Q: What does r2SCAN give for Si: the Si(001) surface with 2 Sn and 1 H added, structure 9cb0a8?
A: The energy from the start is -0.40 eV.

Q: What does PBEsol give for SiC: 4H-SiC with 2 O and 1 H added, structure 7c5cb0?
A: The energy from the start is -0.07 eV.